Calculated properties

Q: What does optB88-vdW//rev-vdW-DF2 give for the reaction CH2C* → CH2* + C* on Si-terminated HfSi(210) (axes b < c < a) (remark: not checked against measurements; the surface itself rearranges)?
A: The reaction energy (each species adsorbed separately) is 0.76 eV.

Task: estimate the optB88-vdW//rev-vdW-DF2 result for splitting of SiF2CH3* into co-products CH3* and SiF2* on the (0001) face of ruthenium (remark: not checked against measurements).
Answer: reaction energy (each species adsorbed separately) -0.19 eV